Calculations on a Ga atom (neighbours O at 1.81, 1.89, 1.95 and 2.17 Å; H at 1.58 Å; nearest metal Zn at 2.88 Å; 1.58 Å from the defect) at interstitial H (charge -1; as H on metal; nearest metals Ga at 1.6 Å, Ga at 2.2 Å, In at 2.2 Å, Ga at 2.8 Å and Zn at 3.0 Å) in InGaZnO4 (amorphous, quench rate = 270 K/ps) with HSE06 ΔSCF on r²SCAN geometries (remark: not checked against measurements; a learned potential made the glass; usually not the lowest form at this charge; without the cell's charged background, about 0.2 eV higher per unit of positive charge) yield a core-level Ga 2p binding-energy shift (relative to its element's mean in the defect-free film) of -0.36 eV.
With r²SCAN ΔSCF, we obtain for a Ga atom (neighbours O at 1.85, 1.89 and 1.93 Å; H at 1.69 and 1.81 Å; nearest metal Ga at 3.15 Å; 1.57 Å from the defect) at an O vacancy holding two H (charge 0; as two H on metals; the missing O was bonded to 3 Ga; nearest metals Ga at 1.6 Å, Ga at 1.8 Å, Ga at 2.7 Å, Ga at 2.8 Å and Ga at 3.4 Å) in Ga2O3 in the amorphous state (remark: not checked against measurements; a learned potential made the glass) a core-level Ga 2p binding-energy shift (relative to its element's mean in the defect-free film) of 0.03 eV.
With r²SCAN ΔSCF, we obtain for a Ga atom (with a share of the trapped electrons; neighbours O at 1.88, 1.94, 1.95 and 1.99 Å; nearest metal Ga at 2.81 Å; 2.07 Å from the defect) at an O vacancy holding one H (charge -1; as H on metal; the missing O was bonded to 1 In and 3 Ga; nearest metals Ga at 1.5 Å, Ga at 2.1 Å, Ga at 2.1 Å, In at 2.3 Å and In at 3.5 Å) in a-In-Ga-O (cation ratio In:Ga = 1:5) (remark: not checked against measurements; a learned potential made the glass; metals trap two of the electrons, and in HSE06 such forms are almost never as stable as charge +1; without the cell's charged background, about 0.2 eV higher per unit of positive charge) a core-level Ga 2p binding-energy shift (relative to its element's mean in the defect-free film) of -0.39 eV.
Calculations on the metal atom (of those within 4 Å) whose 1s level changes most at interstitial H (charge +1) in a-Ga-Zn-O (cation ratio Ga:Zn = 1:1) with r²SCAN ΔSCF (remark: not checked against measurements; a learned potential made the glass; without the cell's charged background, about 0.2 eV higher per unit of positive charge; some sites include a lasting rearrangement of the glass) yield a core-level Ga 2p binding-energy shift (relative to its element's mean in the defect-free film, mean over 5 sites where that is Ga) of 0.40 eV, a core-level Ga 2p binding-energy shift (relative to its element's mean in the defect-free film, lowest of 5 sites where that is Ga) of 0.13 eV and a core-level Ga 2p binding-energy shift (relative to its element's mean in the defect-free film, highest of 5 sites where that is Ga) of 0.73 eV.